Simulation summary

When a neutral Sb vacancy in half-Heusler NiMnSb (24 atoms per supercell, pure elements as reference) is calculated with LDA (remark: doubtful: it includes the strain energy of another functional's geometry), the E_form is 4.38 eV.
When a neutral In vacancy in Zr2InC MAX phase (32 atoms per supercell, pure elements as reference) is calculated with PET-MAD-S 1.6 (machine-learned potential), the E_form is 2.62 eV.
We ran PET-OMat-S (machine-learned potential) on a neutral Cu vacancy in theta-Al2Cu [I4/mcm] (Al-rich environment, 24 atoms per supercell) and found that its E_form is 0.35 eV.
We ran PBE on neutral Si on the Ge site in GeSi3 [P3m1] (Ge-rich environment, 36 atoms per supercell) and found that its E_form is -0.14 eV.